Simulation summary

According to r2SCAN+rVV10, gold cluster (n = 2) on a monolayer WS$_2$ support (most favorable adsorption geometry found, cluster unreacted with the surface) (remark: this method missed its lab check) has an E$_b$ = [n E$_{adatom}$/slab − E$_{cluster}$/slab − (n − 1) E$_{slab}$]/n of 1.01 eV, an adatom detachment energy (one atom, final state an isolated adatom) of 2.02 eV, a per-atom energy with the bulk metal as zero of 1.84 eV and an average binding energy per atom of the supported cluster, free-atom reference (positive = bound) of 1.98 eV.

According to rev-vdW-DF2, a supported Pt_6 cluster on bare m-HfO$_2$(-111) (most favorable adsorption geometry found, cluster unreacted with the surface) (remark: the same calculation in r2SCAN+rVV10 missed its lab check; rests on an intact structure that is metastable against reacting with the surface) has an E$_b$ = [n E$_{adatom}$/slab − E$_{cluster}$/slab − (n − 1) E$_{slab}$]/n of 1.29 eV, an adatom detachment energy (one atom, final state an isolated adatom) of 1.31 eV, a per-atom energy with the bulk metal as zero of 1.56 eV, an energy to split into supported clusters of 4 and 2 atoms of 1.70 eV and an energy to split into supported clusters of 3 and 3 atoms of 1.37 eV.

According to r2SCAN+rVV10, Ir_4 cluster on hydroxylated α-Al$_2$O$_3$(0001) with 15.3 bridging OH groups per nm² (most favorable adsorption geometry found, cluster unreacted with the surface) (remark: this method missed its lab check) has an E$_b$ = [n E$_{adatom}$/slab − E$_{cluster}$/slab − (n − 1) E$_{slab}$]/n of 2.65 eV, an adatom detachment energy (one atom, final state an isolated adatom) of 3.96 eV, a per-atom energy with the bulk metal as zero of 3.52 eV, an average binding energy per atom of the supported cluster, free-atom reference (positive = bound) of 4.06 eV and an energy to split into supported clusters of 2 and 2 atoms of 4.06 eV.

At the PBEsol level, a 6-atom Ni cluster on monolayer MoSe2 (lowest form found, unreacted with the surface) (remark: the same calculation in r2SCAN+rVV10 missed its lab check) shows an E$_b$ = [n E$_{adatom}$/slab − E$_{cluster}$/slab − (n − 1) E$_{slab}$]/n of 0.08 eV, a per-atom energy with the bulk metal as zero of 1.79 eV and an average binding energy per atom of the supported cluster, free-atom reference (positive = bound) of 3.67 eV.